Simulation summary

PBEsol run on VNb3 [P4/mmm] (remark: without LO-TO splitting) finished: maximum zone-center phonon frequency (no LO-TO splitting) = 238 cm^-1
PET-OMat-S (machine-learned potential) run on hexagonal Pt₅Cu [P6̄2m, hexagonal] (remark: without LO-TO splitting) finished: maximum zone-center phonon frequency (no LO-TO splitting) = 179 cm^-1
rVV10 run on Pt2S2SeTe [P3m1] (remark: without LO-TO splitting) finished: maximum zone-center phonon frequency (no LO-TO splitting) = 294 cm^-1
SOGGA run on Heusler YPd₂Sn (remark: without LO-TO splitting) finished: maximum zone-center phonon frequency (no LO-TO splitting) = 179 cm^-1
EAM (force field) run on A15 Ta₃Au (remark: without LO-TO splitting) finished: maximum zone-center phonon frequency (no LO-TO splitting) = 196 cm^-1
PET-OMat-S (machine-learned potential) run on V7Mo [I4/mmm] (remark: without LO-TO splitting) finished: maximum zone-center phonon frequency (no LO-TO splitting) = 274 cm^-1
r2SCAN run on trigonal InGa₅As₆ [P31m, trigonal], uniaxial strain ∥ [112̄0]: +3% (remark: without LO-TO splitting) finished: maximum zone-center phonon frequency (no LO-TO splitting) = 263 cm^-1
PBEsol run on hexagonal Sc₄InC₂S [P6̄m2, hexagonal] (remark: without LO-TO splitting) finished: maximum zone-center phonon frequency (no LO-TO splitting) = 568 cm^-1